r2SCAN predicts that Ca2Ag7Al12 (P-6) has a reflectivity for light of wavelength 450 nm of 70 %, a reflectivity for light of wavelength 550 nm of 68 %, a reflectivity for light of wavelength 633 nm of 65 % and a reflectivity for light of wavelength 650 nm of 65 %.